DFT results

Within HSE06 hybrid DFT, tetragonal BaSrTi2Sn4O12 (No. 107) (remark: doubtful: it includes the strain energy of another functional's geometry) is found to have an energy of mixing from BaTiSn2O6 and SrTiSn2O6 in the P4mm structure of 1.453 meV/atom.